Computed values

## reaction Pt(CH3)2(Cp)* → Pt(CH3)2* + (Cp)* on Si-terminated PtSi(011) (axes b < a < c)
harmonic transition-state theory on RPBE//rev-vdW-DF2 results
remark: the barrier may be far too high, as the path may not begin at the reactant's lowest pose
log10 of the forward rate constant in s⁻¹ (200 °C): 13.0
log10 of the forward rate constant in s⁻¹ (300 °C): 13.1
log10 of the forward rate constant in s⁻¹ (400 °C): 13.1

## an isolated pair of neutral Fe and Tl atoms, lowest electronic state found, spin-unrestricted
scalar-relativistic r2SCAN results
expectation value of S² (1.4 Å apart): 1.46
expectation value of S² (1.5 Å apart): 1.62
expectation value of S² (1.6 Å apart): 4.15
expectation value of S² (1.8 Å apart): 4.17
expectation value of S² (2 Å apart): 3.96
expectation value of S² (2.2 Å apart): 4.05